According to r2SCAN+U, NiV2O10Se2 (P-1) has an elastic stiffness C24 of -6.1 GPa, an elastic stiffness C25 of -2.5 GPa, an elastic stiffness C26 of 19.7 GPa, an elastic stiffness C34 of -4.6 GPa, an elastic stiffness C35 of -6.3 GPa and an elastic stiffness C36 of -1.7 GPa.

At the r²SCAN level, Sn3Au2Pt (R-3c) shows an optical dielectric constant (real part, 633 nm) of -17 and an imaginary permittivity ε″ at 633 nm of 27.

According to r²SCAN, TiW (P21/m) has a shear modulus μ of 68.9 GPa, a Young modulus of 185 GPa, a Poisson ratio (ν) of 0.34, a density ρ of 11.9 g cm⁻³, a bulk modulus (K) of 199 GPa and a universal anisotropy of 0.19.

At the r2SCAN+rVV10 level, Sr3P2 (I-42d) shows a cell volume per atom of 30 Å^3/atom.

At the HSE06 level, C14H15N3S (P-1) shows a calculated direct gap Eg^dir of 3.62 eV and a calculated energy gap including spin-orbit interaction of 3.55 eV.

According to r2SCAN+U, PdNi6O8 (Fm-3m) has a Pugh's ratio B/G of 2.00, a longitudinal speed of sound of 6.74 km/s, a sound velocity vT (shear mode) of 3.69 km/s, a Debye velocity of 4.12 km/s, a ΘD of 572 K and an amorphous limit of the lattice thermal conductivity of 1.7 W m⁻¹ K⁻¹.

According to r2SCAN shifted to the HSE06 gap, Cu3SbP4O16 (Pm) has a RI (long-wavelength limit) of 2.24, an ε∞ of 5.02, a n at 589 nm of 1.92, a long-wavelength birefringence of 0.431, a Δn(589 nm) of 0.572 and a direct absorption edge (α = 1 μm⁻¹) of 1.39 eV.

According to r²SCAN, Y3S4 (Cmmm) has a compression modulus of 68 GPa.

At the HSE06 level, ZnSi64 (P-43m) shows a calculated E_gap of 0.2 eV.

At the r2SCAN+rVV10 level, Sn3Ag2Te4 (C2/m) shows an elastic stiffness C11 of 62.7 GPa, an elastic stiffness C12 of 38.8 GPa, an elastic stiffness C13 of 23.7 GPa, an elastic stiffness C22 of 76.8 GPa, an elastic stiffness C23 of 16.1 GPa and an elastic stiffness C33 of 52.5 GPa.

According to r2SCAN shifted to the HSE06 gap, Zn2Mg2RbP3 (R-3m) has a calculated E_onset − Eg of 0.07 eV, a direct absorption edge (α = 10 μm⁻¹) of 1.88 eV, a linear absorption coefficient (direct transitions, 589 nm) of 12 per μm and a maximum theoretical PV efficiency for a 0.5-micrometer-thick absorber (direct absorption only) of 26.7 %.

At the r²SCAN level, Hf6CN5 (C2/m) shows a mean atoms-in-molecules (AIM) basin volume for Hf of 11.1 Å³, a mean atoms-in-molecules (AIM) basin volume for C of 13.2 Å³ and a mean atoms-in-molecules (AIM) basin volume for N of 12.3 Å³.

At the r²SCAN level, Li2Cr2O7·2H2O (C2/c) shows a mean atoms-in-molecules (AIM) basin volume for Li of 3.2 Å³, a mean atoms-in-molecules (AIM) basin volume for Cr of 7.3 Å³, a mean atoms-in-molecules (AIM) basin volume for O of 16.9 Å³ and a mean atoms-in-molecules (AIM) basin volume for H of 1.9 Å³.

According to r2SCAN+rVV10, chalcopyrite GaInSb2 has a me* (DOS) of 0.020 m0, an effective conduction band density of states (300 K) of 7.2e+16 cm^-3, an energy separation to the next conduction band of 0.88 eV, a mh of 0.31 m0, a mh* (DOS) of 0.84 m0 and a valence band effective density of states Nv at 300 K of 1.9e+19 cm^-3. Experiment gives Ga0.5In0.5Sb (alloy, F-43m) a hole mass of 0.19 m_e (polycrystal, 2.6e+17 carriers per cm³, 300 K, p-type, infrared reflectivity).

At the r²SCAN level, Al5Fe6Mn (Cmmm) (remark: metallic, and in good metals electrons carry most of the heat) shows a Pugh's ratio B/G of 1.70, a longitudinal speed of sound of 5.54 km/s, a sound velocity vT (shear mode) of 3.18 km/s, a Debye velocity of 3.54 km/s, a ΘD of 453 K and an amorphous limit of the lattice thermal conductivity of 1.2 W m⁻¹ K⁻¹.

At the HSE06 level, RhLaSrO4 (I4mm) shows a calculated direct gap Eg^dir of 2.60 eV, a calculated energy gap including spin-orbit interaction of 1.51 eV and a calculated smallest direct gap including spin–orbit coupling (SOC) of 2.56 eV.

At the r²SCAN level, NbZrC2 (R-3m) shows an optical dielectric constant (real part, 633 nm) of 4.2 and an imaginary permittivity ε″ at 633 nm of 6.3.

At the r²SCAN level, GaFe3Sc2 (R-3m) shows a cell volume per atom of 15 Å^3/atom.

At the r²SCAN level, Zn3Co2La2 (C2/m) shows a Zn 3d electron count per atom (filled states) of 10 and a centroid of the occupied Zn 3d PDOS (EF = 0) of -7.37 eV.

At the r²SCAN level, Sc4RhPd2Ag (R-3m) shows a density of electronic states at εF of 0.54 per eV per atom.

At the r²SCAN level, TiTl2Br2F4 (I4/mmm) shows a mh* (ab plane) of 0.50 m0 and a hole effective mass along c of 7.9 m0.

According to r²SCAN, Ni8ZrMg3 (R3m) has a compression modulus of 151 GPa.

At the r²SCAN level, GaRh4Si3 (R3) shows a mean atoms-in-molecules (AIM) basin volume for Rh of 15.7 Å³, a mean atoms-in-molecules (AIM) basin volume for Ga of 10.7 Å³ and a mean atoms-in-molecules (AIM) basin volume for Si of 10.8 Å³.

According to r2SCAN+U shifted to the HSE06 gap, Cr3MnO8 (Cmc21) has a calculated E_onset − Eg of 0.12 eV, a direct absorption edge (α = 10 μm⁻¹) of 2.21 eV, a linear absorption coefficient (direct transitions, 589 nm) of 0.00 per μm and a maximum theoretical PV efficiency for a 0.5-micrometer-thick absorber (direct absorption only) of 18.2 %.